Calculated properties

[r2SCAN+U] orthorhombic Ba1 Fe1 K1 O3 in Cmce, #64: bulk modulus = 58 GPa